compound	case	method	remark	piezoelectric charge constant d33,f of a clamped film, perpendicular to the film plane [pm/V]
Sc-doped wurtzite GaN with Sc on 41.7% of cation sites	(0001) film, 0% biaxial strain, one Ga28Sc20N48 SQS, single-domain	LDA	the same calculation in r2SCAN+rVV10 missed its lab check	10.81
Sc-doped wurtzite GaN with Sc on 50% of cation sites	(0001) film, -3% biaxial strain, one Ga24Sc24N48 SQS, single-domain	r2SCAN+rVV10	this method missed its lab check	5.90